{"formula": "Sr2PdSn6", "sg": "Amm2", "xc": "r2SCAN", "interband part of Im ε(ω) at a photon energy of 3 eV": 12, "interband part of Im ε(ω) at a photon energy of 5 eV": 7.1}
{"formula": "Y2Pd4Ga3", "sg": "Cmce", "xc": "r2SCAN", "interband part of Im ε(ω) at a photon energy of 0.5 eV": 79, "interband part of Im ε(ω) at a photon energy of 0.75 eV": 52, "interband part of Im ε(ω) at a photon energy of 1 eV": 36, "interband part of Im ε(ω) at a photon energy of 1.25 eV": 26, "interband part of Im ε(ω) at a photon energy of 1.5 eV": 23, "interband part of Im ε(ω) at a photon energy of 2 eV": 15}
{"formula": "Lu2CTe", "sg": "P6_3/mmc", "xc": "r2SCAN", "interband part of Im ε(ω) at a photon energy of 3 eV": 6.4, "interband part of Im ε(ω) at a photon energy of 5 eV": 11}
{"formula": "Ni9RuAl2", "sg": "P4/mmm", "xc": "r2SCAN", "interband part of Im ε(ω) at a photon energy of 3 eV": 12, "interband part of Im ε(ω) at a photon energy of 5 eV": 6.0}
{"formula": "Rh3AuGe4", "sg": "Pm", "xc": "r2SCAN", "interband part of Im ε(ω) at a photon energy of 0.5 eV": 12, "interband part of Im ε(ω) at a photon energy of 0.75 eV": 15, "interband part of Im ε(ω) at a photon energy of 1 eV": 23, "interband part of Im ε(ω) at a photon energy of 1.25 eV": 23, "interband part of Im ε(ω) at a photon energy of 1.5 eV": 24, "interband part of Im ε(ω) at a photon energy of 2 eV": 23}
{"formula": "PdGaSn", "sg": "Pnma", "xc": "r2SCAN", "interband part of Im ε(ω) at a photon energy of 0.5 eV": 65, "interband part of Im ε(ω) at a photon energy of 0.75 eV": 41, "interband part of Im ε(ω) at a photon energy of 1 eV": 33, "interband part of Im ε(ω) at a photon energy of 1.25 eV": 31, "interband part of Im ε(ω) at a photon energy of 1.5 eV": 33, "interband part of Im ε(ω) at a photon energy of 2 eV": 26}
{"formula": "Y2Au2Al", "sg": "P4/mbm", "xc": "r2SCAN", "interband part of Im ε(ω) at a photon energy of 3 eV": 12, "interband part of Im ε(ω) at a photon energy of 5 eV": 6.0}
{"formula": "RhPdZnIn", "sg": "F-43m", "xc": "r2SCAN", "interband part of Im ε(ω) at a photon energy of 3 eV": 9.4, "interband part of Im ε(ω) at a photon energy of 5 eV": 10}
{"formula": "RuPt3", "sg": "P4/mmm", "xc": "r2SCAN", "interband part of Im ε(ω) at a photon energy of 3 eV": 15, "interband part of Im ε(ω) at a photon energy of 5 eV": 4.7}
{"formula": "SrAuSn3", "sg": "Cmmm", "xc": "r2SCAN", "interband part of Im ε(ω) at a photon energy of 0.5 eV": 67, "interband part of Im ε(ω) at a photon energy of 0.75 eV": 53, "interband part of Im ε(ω) at a photon energy of 1 eV": 29, "interband part of Im ε(ω) at a photon energy of 1.25 eV": 22, "interband part of Im ε(ω) at a photon energy of 1.5 eV": 21, "interband part of Im ε(ω) at a photon energy of 2 eV": 20}
{"formula": "Ta4IrC2", "sg": "Cmcm", "xc": "r2SCAN", "interband part of Im ε(ω) at a photon energy of 3 eV": 14, "interband part of Im ε(ω) at a photon energy of 5 eV": 13}
{"formula": "La6Ru2PtCl3", "sg": "C2/m", "xc": "r2SCAN+rVV10", "interband part of Im ε(ω) at a photon energy of 0.5 eV": 16, "interband part of Im ε(ω) at a photon energy of 0.75 eV": 22, "interband part of Im ε(ω) at a photon energy of 1 eV": 14, "interband part of Im ε(ω) at a photon energy of 1.25 eV": 8.0, "interband part of Im ε(ω) at a photon energy of 1.5 eV": 8.1, "interband part of Im ε(ω) at a photon energy of 2 eV": 11}
{"formula": "Cu2ZnSi", "sg": "R3m", "xc": "r2SCAN", "interband part of Im ε(ω) at a photon energy of 3 eV": 16, "interband part of Im ε(ω) at a photon energy of 5 eV": 7.8}
{"formula": "HfPdCuAl", "sg": "F-43m", "xc": "r2SCAN", "interband part of Im ε(ω) at a photon energy of 3 eV": 11, "interband part of Im ε(ω) at a photon energy of 5 eV": 13}
{"formula": "Sc5Ir6Zn", "sg": "Immm", "xc": "r2SCAN", "interband part of Im ε(ω) at a photon energy of 3 eV": 8.4, "interband part of Im ε(ω) at a photon energy of 5 eV": 18}
{"formula": "La2Zn6Si3", "sg": "P-62m", "xc": "r2SCAN", "interband part of Im ε(ω) at a photon energy of 0.5 eV": 20, "interband part of Im ε(ω) at a photon energy of 0.75 eV": 28, "interband part of Im ε(ω) at a photon energy of 1 eV": 26, "interband part of Im ε(ω) at a photon energy of 1.25 eV": 25, "interband part of Im ε(ω) at a photon energy of 1.5 eV": 30, "interband part of Im ε(ω) at a photon energy of 2 eV": 34}
{"formula": "ScGe3", "sg": "Cmcm", "xc": "r2SCAN", "interband part of Im ε(ω) at a photon energy of 0.5 eV": 69, "interband part of Im ε(ω) at a photon energy of 0.75 eV": 45, "interband part of Im ε(ω) at a photon energy of 1 eV": 39, "interband part of Im ε(ω) at a photon energy of 1.25 eV": 37, "interband part of Im ε(ω) at a photon energy of 1.5 eV": 37, "interband part of Im ε(ω) at a photon energy of 2 eV": 26}
{"formula": "Pd5Pt2Au5", "sg": "C2/m", "xc": "r2SCAN", "interband part of Im ε(ω) at a photon energy of 3 eV": 11, "interband part of Im ε(ω) at a photon energy of 5 eV": 4.9}
{"formula": "Ni5GaAl2", "sg": "I4/mmm", "xc": "r2SCAN", "interband part of Im ε(ω) at a photon energy of 0.5 eV": 66, "interband part of Im ε(ω) at a photon energy of 0.75 eV": 36, "interband part of Im ε(ω) at a photon energy of 1 eV": 25, "interband part of Im ε(ω) at a photon energy of 1.25 eV": 16, "interband part of Im ε(ω) at a photon energy of 1.5 eV": 16, "interband part of Im ε(ω) at a photon energy of 2 eV": 15}
{"formula": "L11 PtCu", "xc": "r2SCAN", "interband part of Im ε(ω) at a photon energy of 3 eV": 11, "interband part of Im ε(ω) at a photon energy of 5 eV": 5.0}
{"formula": "Cu2Ag5", "sg": "I4/mmm", "xc": "r2SCAN", "interband part of Im ε(ω) at a photon energy of 3 eV": 3.7, "interband part of Im ε(ω) at a photon energy of 5 eV": 3.9}
{"formula": "TaV2C2", "sg": "R-3m", "xc": "r2SCAN", "interband part of Im ε(ω) at a photon energy of 0.5 eV": 63, "interband part of Im ε(ω) at a photon energy of 0.75 eV": 31, "interband part of Im ε(ω) at a photon energy of 1 eV": 26, "interband part of Im ε(ω) at a photon energy of 1.25 eV": 30, "interband part of Im ε(ω) at a photon energy of 1.5 eV": 27, "interband part of Im ε(ω) at a photon energy of 2 eV": 22}
{"formula": "Sc6Ga2Al", "sg": "Immm", "xc": "r2SCAN", "interband part of Im ε(ω) at a photon energy of 0.5 eV": 39, "interband part of Im ε(ω) at a photon energy of 0.75 eV": 46, "interband part of Im ε(ω) at a photon energy of 1 eV": 45, "interband part of Im ε(ω) at a photon energy of 1.25 eV": 38, "interband part of Im ε(ω) at a photon energy of 1.5 eV": 27, "interband part of Im ε(ω) at a photon energy of 2 eV": 16}
{"formula": "MgHf2In3", "sg": "Cmmm", "xc": "r2SCAN", "interband part of Im ε(ω) at a photon energy of 0.5 eV": 28, "interband part of Im ε(ω) at a photon energy of 0.75 eV": 22, "interband part of Im ε(ω) at a photon energy of 1 eV": 24, "interband part of Im ε(ω) at a photon energy of 1.25 eV": 22, "interband part of Im ε(ω) at a photon energy of 1.5 eV": 24, "interband part of Im ε(ω) at a photon energy of 2 eV": 23}